formula  space group  functional  remark  formation energy referenced to the Aem2 phases of GaAl2BN4 and GaSc2BN4 [meV per atom]
GaScAlBN4  Aem2  DFT-PBE  doubtful: the cell and its end members may not have kept one structure  52.18